Computed values

## In_Hf near the a-HfO₂/a-InGaZn₄O₇ interface, 0.6 Å into the amorphous HfO2 from interface 2, at a site bonded to 7 O
r2SCAN meta-GGA results
remark: one site in one model; shallow levels aren't counted
preferred charge state for a Fermi level at the valence band top of amorphous InGaZn₄O₇: 1 e
equilibrium charge state at E_F = E_C in a-InGaZn₄O₇: -1 e